DFT results

SnCu<sub>3</sub> (space group P6<sub>3</sub>/mmc) by LDA -> mean density of states in a window of roughly ±0.4 eV centred on E<sub>F</sub> 0.266 states/eV per atom